DFT results

With MS-B86bl, we obtain for ZrTiVSe6 (Cm) a net magnetization of 0.1 μB/atom.
With LDA, we obtain for FeCo2PtN (P4/mmm) (at 9 GPa) a net magnetization of 1.1 μB/atom.